Computed values

Within r2SCAN+rVV10, a nanosheet of Mo2S2SeTe in C2/m (3L) (remark: doubtful) is found to have an IP of 4.78 eV. Within r2SCAN+D3(BJ), a nanosheet of ScSbSe2Te in Cm (1-layer slab) (remark: doubtful) is found to have an IP of 5.25 eV. The (11-20) facet of lead cadmium telluride Pb3CdTe4 in R-3m (4.5-Å-thick slab) was studied in DFT-r2SCAN, where its IP equals 5.09 eV. The (100) facet of AlB5N6 in C2 (7.9-Å-thick slab) was studied in HISS, where its IP equals 8.30 eV.